Tl2PbBi (space group P4mm, no. 99) by GGA-PBEsol -> crystallographic density D_x 11.42 g/cm^3, DOS at E_F 0.39 per eV per atom
ZrCoCu (space group Cmcm, no. 63), (1 3 0) face, ISPIN = 1 by r²SCAN -> work function φ 4.0 eV
BaAgInSn2 (space group I4mm, no. 107) by r²SCAN+rVV10 -> volume 28 Å³/atom
La7Ga16MoO36 (space group Cm, no. 8) by HSE -> calculated direct band gap 2.52 eV